Calculated properties

| Formula | System | Method | Remark | Reaction energy with each species adsorbed separately [eV] |
|---|---|---|---|---|
| MoOF(a) → MoF(a) + O(a) on the Mo(110) surface with a preadsorbed carbon density of 8.9 atoms/nm² | simulation cell of 1.12 nm² in the surface plane | RPBE//rev-vdW-DF2 | this method puts whole depositions too far uphill; the surface itself rearranges; the layer rearranges into a higher form than its reference, and a lower one may exist; an adsorbed state may be short-lived; the layer has a lower arrangement that the search missed; may include a further rebuilding of the surface | -1.13 |